First-principles data

compound & symmetry & case & functional & Debye temperature derived from elastic moduli [K] \\
\hline
Sr3PbS4 & P4/mmm & - & PBEsol & 292.4 \\
ordered In0.5Ga0.25Al0.25P & P3m1 & - & r2SCAN+D3(BJ) & 373.6 \\
Ca3SeTe2 & P-3m1 & on the lattice of Ca3STe2 & r²SCAN & 290.7 \\
MgIn2SnN4 & I-42m & - & r²SCAN & 427.6 \\
Zr2NbRh2 & Immm & on the lattice of Zr2NbCo2 & r²SCAN & 303.6 \\
Sc5Si4 & C2/m & - & PBEsol & 552.2 \\
Fe3As & Pm-3n & - & MACE-MPA-0 (machine-learned potential) & 380.4 \\
ScAs & P6_3/mmc & on the lattice of ScSb & PBEsol & 334.1 \\
Cs3TaO4 & I-42m & - & PBEsol & 136.6 \\
V2Co3 & Cmcm & - & PBEsol & 393.7 \\
NaHTe & P21/m & - & r²SCAN & 164.3 \\
NbCuAl & Imma & - & HSE06 & 518.5 \\